compound	case	method	remark	Zr Bader charge q (ground state) [e]	change in Zr Bader charge relative to the perfect crystal [e]
baddeleyite (zirconium oxide)	(V_O–Ge_Zr) defect complex, charge -2, on the O site with 3 Zr at 2.05 to 2.16 Å, atom: Zr with 6 O at 2.05 to 2.30 Å, 2.2 Å from the defect	DFT-r2SCAN	the vacancy's electrons may be shared out unevenly	2.39	-0.28